Simulation summary

[r2SCAN+D4] Ag₂BeSiSe₄ in I4̄, #82: average electron effective mass = 0.17 m_0
[DFT-LDA] tin lead titanium oxide (SnPbTi₂O₆) in P4mm, #99 (remark: doubtful: it relaxed to a cell whose proportions differ from the given one's by over 8%): atomic volume = 12 Å³/atom